Computed values

baddeleyite-type HfO2, Si-Lu pair (Si_{Hf}–Lu_{Hf}), C1-symmetric defect with net charge -1 by DFT (r2SCAN) → average Si–O bond length over 3 bonds to the defect Si 1.662 Å, total spin magnetic moment 0 μB